beryllium and silicon co-doped zinc blende GaN, 16.7 at.% Be and 16.7 at.% Si on the cation sublattice, 0 GPa, Ga₃₂Be₈Si₈N₄₈ quasirandom supercell, single configuration by DFT-LDA (remark: not checked against measurements) -> lattice constant a 4.319 Å